DFT results

At the r²SCAN level, an O atom (bonded to 2 In and 1 Ga; 3.08 Å from the defect) at an O vacancy (charge +2; the missing O was bonded to 3 Ga; nearest metals Ga at 1.7 Å, Ga at 2.1 Å, Ga at 2.7 Å, Ga at 2.7 Å and In at 3.3 Å) in amorphous InGaZnO4 generated with a cooling rate of 3 K/ps (remark: such values missed their lab check; a learned potential made the glass; includes a lasting rearrangement of the glass) shows a ¹⁷O C_Q of -5.44 MHz and an electric field gradient asymmetry parameter of 0.54.